Calculated properties

Crystal  Space group  Case  Method  Remark  Result
BiCaCoLa₂  No. 74  (001) biaxial strain, ε = -1%  PBEsol  -  DOS near EF (about ±0.2 eV) 0.652 states/eV per atom; energy difference ΔE with respect to the unstrained lattice 1.897 meV per atom; average in-plane stress (tensile positive) -1.092 GPa
Ruddlesden–Popper O₇Sr₃V₂  -  -  CHGNet 0.3.0 (machine-learned potential)  -  V/N 13.0 Å³/atom
La3AsS3  P21/m  +1.6% uniaxial strain along [001], other dimensions held  r²SCAN  -  energy difference ΔE with respect to the unstrained lattice 2.221 meV per atom; uniaxial normal stress (compression negative) 1.496 GPa
MgO₄Ti₂  No. 227  uniaxial strain ∥ [111]: +2.4%, transverse dimensions constant  GFN1-xTB (tight binding)  -  DOS near EF (about ±0.4 eV) 1.149 states/eV per atom; energy difference ΔE with respect to the unstrained lattice 3.451 meV per atom; uniaxial normal stress (compression negative) 4.643 GPa
Fe₂MnNb₃  No. 123  -  r²SCAN  doubtful: two programs disagree under PBEsol  refractive index at 589 nm 3.926; optical extinction coefficient at a wavelength of 589 nm 3.693; optical extinction coefficient at a wavelength of 193 nm 2.742
Co₂PdPt  No. 47  -  PBEsol  -  total magnetic moment per atom 1.10 μB/atom
Al₄Co₇Sn  No. 164  -  PBEsol  -  bulk modulus B 174 GPa
CuPd₅  No. 65  (001) biaxial strain, ε = -0.75%  r²SCAN  -  longest Cu–X distance (X = first-shell neighbor) 2.734 Å; out-of-plane strain normal to (001) 1.108 %